Calculated properties

LiF surface with (100) orientation, ligand transfer F* + AlCl(CH3)2 → CH3* + AlFCl(CH3), which hands CH3 to a top Li atom (originally bonded to 5 F), simulation cell with a 1.18 nm² cross-section parallel to the surface / transition-state theory on HSE06-D3(BJ)//r²SCAN+rVV10 (remark: r2SCAN+rVV10 missed its lab check on barriers; a higher saddle may lie on the way; a lower path may exist; the products lie above the transition state) / log10 of the rate constant (s⁻¹) from the adsorbed state at 150 °C: -13.4 / log10 of the rate constant (s⁻¹) from the adsorbed state at 250 °C: -8.7 / log10 of the rate constant (s⁻¹) from the adsorbed state at 350 °C: -5.4
isolated neutral Cs–W atom pair, lowest electronic state found, unrestricted calculation / scalar-relativistic r²SCAN / expectation value of S² at a separation of 0.4 Å: 0.75 / expectation value of S² at a separation of 0.45 Å: 0.75 / expectation value of S² at a separation of 0.5 Å: 0.75 / expectation value of S² at a separation of 0.6 Å: 0.75 / expectation value of S² at a separation of 0.7 Å: 3.76 / expectation value of S² at a separation of 0.8 Å: 0.76
gas-phase atomization of BO to B + O / ωB97M-V//ωB97X-D3(BJ) (remark: not checked against measurements) / energy required to break the bond at T = 0 K: 8.26 eV
α-aluminum(III) oxide, Zr on the Al site paired with the H interstitial (Zr_Al–H_i), C3-symmetric defect with net charge -2 / HSE06 at r²SCAN's lattice / H-Al bond distance at the defect site: 1.623 Å